Computed values

1. (301)-oriented MnB$_2$ surface (Pnma, No. 62): r2SCAN E$_{vac}$ − E$_F$ 4.61 eV [measured: MnB2 (P6/mmm): work function = 4.13 eV (298 K)]
2. (110)-oriented MgSc$_2$Zr$_2$N$_5$ surface (I4/mmm, No. 139): PBEsol E$_{vac}$ − E$_F$ 2.73 eV